First-principles data

According to LDA, Pt3Fe (P4/mmm) (+1.6% uniaxial strain along [100], other dimensions held) has a net magnetic moment of 0.0 μB per atom. In the lab, unstrained Pt3Fe (disordered, Fm-3m) shows a saturation moment per atom of 1 μB (disordered by plastic deformation, 24.9 at.% Fe).
At the PET-OMAD-S+D3(BJ) (machine-learned potential) level, MgZn3Sn2Si2N8 (C2) (+1.2% uniaxial strain along [100]) shows a volume of 12 Å³ per atom.
At the MACE-MPA-0 (machine-learned potential) level, YSc2GaN4 (C2/m) shows a lowest optical phonon at the zone centre (negative if imaginary) of -175.5 cm⁻¹.
According to HSE06, zinc-blende AlP has a calculated band gap of 2.3 eV. Experimentally, it has a band gap of 2.43 eV (zinc blende, 298 K).
According to AM05, Ba2CoWS6 (Fm-3m) (at 8 GPa) has a largest spin moment on one atom of 0.625 μB.
According to PBEsol, Al5InN4As2 (Cm) (+2.4% uniaxial strain along [001]) has a longest distance from In to its first shell of neighbours of 2.143 Å and a mean transverse strain of -1.695 %.
According to PET-OMat-S (machine-learned potential), Ti3HfCN3 (R3m) has a bulk modulus of 255 GPa.
At the PBE+U level, Ba4CrW2O12 (R-3m) shows a largest spin moment on one atom of 2.160 μB.